DFT results

CrB, (001) film, about 9 Å thick, with W for the outermost Cr by optB86b-vdW → DOS within ~0.2 eV of EF 0.764 states/eV per atom